Calculated properties

Q: What does PET-OMat-S (machine-learned potential) give for orthorhombic V3PbC (Cmcm, #63) (pressure: 16 GPa)?
A: The average volume per atom is 13.1 Å³ per atom.